Simulation summary

WNbS2Se2 (Pmm2, #25), point defect Cl_Se (next to 1 Nb and 2 W), with 25% chlorine | PBE+D3(BJ) | a-axis lattice constant 3.266 angstrom | lattice constant b 12.26 angstrom | c-axis length 5.652 angstrom | average distance from the dopant site to its 3 nearest neighbors 2.477 angstrom | per-atom volume change ΔV/V_0 -1.515 %
BeGa2O4 (P21/m) | PBE | a-axis lattice constant 7.838 angstrom | lattice constant b 3.041 angstrom | c-axis length 7.846 angstrom | ρ_calc 4.332 g/cm³ | nearest-neighbor distance averaged over all atoms 1.749 angstrom | β (conventional cell) 119.4 °